First-principles data

HSE06 run on hexagonal Ti₂PtPdIn₂ (P6̄m2), lead substituting for indium (PbIn) (next to 3 Pd, 2 Pt and 6 Ti), 1-in-12 replacement finished: density of states within about 0.4 eV of the Fermi level = 0.512 states/eV per atom